Calculated properties

HSE06 run on AlN, Hf incorporated on the Al sublattice adjacent to C incorporated on the N sublattice (Hf_{Al}–C_{N}), charge -1, spin 1/2, about Cs symmetry, nucleus: Al with 4 N at 1.90 to 1.94 Å, 2.95 Å from the atom with the most spin, mean of 2 alike (remark: the isotropic part lacks core polarization) finished: isotropic hyperfine parameter a for ²⁷Al = 17.9 MHz, ²⁷Al anisotropic hyperfine constant b (A∥ = a + 2b) = 10.2 MHz